With rev-vdW-DF2 on r²SCAN+rVV10 geometries, we obtain for one H2 molecule in densified form of amorphous SiO2 (at one cell's limiting aperture, a ring window of 6 Si and 6 O atoms, centered 1.82 Å from the closest atom of the undeformed glass, nearest contact H–O 2.25 Å) (remark: not checked against measurements; the glass is a bond-switching model) a gas permeation barrier, taken as the maximum insertion energy along the easiest path through the glass with respect to the free gas of 0.70 eV and a migration barrier from the lowest-energy site to the highest saddle point on the most favorable path through the glass of 0.77 eV.

With r²SCAN with semicore states, we obtain for a Ga atom (bonded to 4 O at 1.83 to 1.93 Å) in a-InGaZnO4 (non-defective cell, melt-quench realization 7) (remark: such values missed their lab check; a learned potential made the glass; the sign means little, as η is near 1) a nuclear quadrupole coupling constant C_Q of ⁷¹Ga of 23.2 MHz.

With one-shot HSE06 on r²SCAN+rVV10 orbitals and geometries, we obtain for an isolated slab with 8 metal-atom layers built from bulk ferroelectric Pca21 HfO2 in the (101) orientation (P ∥ c, OH⁻(ads) on the P+ face and H⁺(ads) on the P− face, 1 of each per 36 Å² cell) (remark: not checked against measurements; sensitive to the arrangement of H; the k-mesh can miss a band edge) an electron affinity (EA) based on the bulk conduction band edge, on the face with positive polarisation charge of 0.96 eV and a χ (bulk CBM, P⁻ surface) of 0.76 eV.

Calculations on a Cl atom (bonded to Ta) of intact adsorbed TaCl5 on uncovered (0001) face of ruthenium (adsorbate coverage of 0.99 per nm²) with RPBE ΔSCF on r²SCAN+rVV10 geometries (remark: its lab check passed, but had no case like this; a charge-transfer final state, so the main line may lie higher) yield a Cl 2p3/2 binding energy (referenced to the Fermi level, calibrated to one measured line) of 197.82 eV.